Calculated properties

Ga3AlO6 [Cm] / DFT (PBEsol) / electron band mass 0.27 mₑ
trilithium tantalate [Pmn21] / DFT (r2SCAN) / electron band mass 0.69 mₑ